Computed values

formula; space group; case; method; result
CaPdGa6; P4/mmm; -; r2SCAN; D(E) averaged from about 0.2 eV below to about 0.2 eV above E_F 0.242 states/eV per atom
cubic TiRhCuGa; F-43m, no. 216; (111)-plane biaxial strain: -1.2%; PBEsol; "D(E) averaged from about 0.2 eV below to about 0.2 eV above E_F 0.799 states/eV per atom; avg. Fermi velocity v_F 2.796 10⁵ m/s; strain energy E_s 3.855 meV per atom; ⟨σ_∥⟩ (tension positive) -3.746 GPa"
Ta2Mn3Si; R-3m; -; r2SCAN; "D(E) averaged from about 0.2 eV below to about 0.2 eV above E_F 0.734 states/eV per atom; near-E_F spin polarization 10.06 %; largest single-site spin moment (m_max) 1.782 μB"
rhombohedral SrAgIn2; R3m, no. 160; -; r2SCAN; "D(E) averaged from about 0.2 eV below to about 0.2 eV above E_F 0.370 states/eV per atom; avg. Fermi velocity v_F 7.616 10⁵ m/s; direction-averaged Drude plasma frequency 4.886 eV; ab-plane unscreened plasma frequency 5.253 eV; Drude ħω_p (c-axis component) 4.051 eV; ⟨ρλ⟩ (orientational average) 18.48 10⁻¹⁶ Ω m²"
tetragonal In2SnPb; I-4m2, no. 119; -; PBEsol; D(E) averaged from about 0.2 eV below to about 0.2 eV above E_F 0.535 states/eV per atom
trigonal Ti2W7; P-3m1, no. 164; -; HSEsol; D(E) averaged from about 0.2 eV below to about 0.2 eV above E_F 0.583 states/eV per atom
LaYPd4Al2; P-6m2; -; PBEsol+SOC; D(E) averaged from about 0.2 eV below to about 0.2 eV above E_F 0.536 states/eV per atom
NaCl-type hafnium carbide; -; +1.5% uniaxial deformation along [110]; revTPSS; "D(E) averaged from about 0.2 eV below to about 0.2 eV above E_F 0.143 states/eV per atom; strain energy E_s 3.692 meV per atom; axial stress under uniaxial loading (tensile positive) 6.457 GPa"
tetragonal TiCu2Ni2; I4/mmm, no. 139; at the lattice parameters of TiCu2Al2; PBEsol; "D(E) averaged from about 0.2 eV below to about 0.2 eV above E_F 1.296 states/eV per atom; near-E_F spin polarization -27.61 %; largest single-site spin moment (m_max) 0.592 μB"
cubic RbSrMgIn; F-43m, no. 216; at the lattice parameters of BaSrMgIn; LDA; "D(E) averaged from about 0.2 eV below to about 0.2 eV above E_F 0.935 states/eV per atom; avg. Fermi velocity v_F 3.907 10⁵ m/s"
Pt2Cu; C2/c; -; r²SCAN+SOC; D(E) averaged from about 0.2 eV below to about 0.2 eV above E_F 1.085 states/eV per atom
orthorhombic Ti5VNiPd; Pmm2, no. 25; -; optB88-vdW; D(E) averaged from about 0.2 eV below to about 0.2 eV above E_F 1.175 states/eV per atom
HfNb; Fd-3m; -; LDA (VWN); "D(E) averaged from about 0.2 eV below to about 0.2 eV above E_F 1.690 states/eV per atom; avg. Fermi velocity v_F 4.162 10⁵ m/s"
tetragonal Ta5Re; P4/mmm, no. 123; -; HSEsol; D(E) averaged from about 0.2 eV below to about 0.2 eV above E_F 0.652 states/eV per atom
tetragonal CaMg2Au2; I4/mmm, no. 139; -; r2SCAN; "D(E) averaged from about 0.2 eV below to about 0.2 eV above E_F 0.420 states/eV per atom; direction-averaged Drude plasma frequency 6.103 eV; ab-plane unscreened plasma frequency 6.039 eV; Drude ħω_p (c-axis component) 6.229 eV; ⟨ρλ⟩ (orientational average) 12.25 10⁻¹⁶ Ω m²; ρ_0λ within the basal plane 12.31 10⁻¹⁶ Ω m²"
orthorhombic TaNbP2; Pmm2, no. 25; (010)-plane biaxial strain: +1.5%; r2SCAN; "D(E) averaged from about 0.2 eV below to about 0.2 eV above E_F 0.104 states/eV per atom; strain energy E_s 7.538 meV per atom; ⟨σ_∥⟩ (tension positive) 4.985 GPa"